DFT results

HfTaNb in P3m1, (11-20) surface, 7.0 Å film
functional: DFT (r2SCAN)
average nearest-neighbor distance ⟨dNN⟩: 2.776 Å
geometric slab thickness excluding atomic radii: 4.600 Å
min. internuclear distance: 2.719 Å

Zr₅In₃ in Fmmm, #69, (110) facet, t_film = 5.1 Å
functional: DFT (r2SCAN)
average nearest-neighbor distance ⟨dNN⟩: 3.050 Å
geometric slab thickness excluding atomic radii: 3.702 Å
min. internuclear distance: 3.037 Å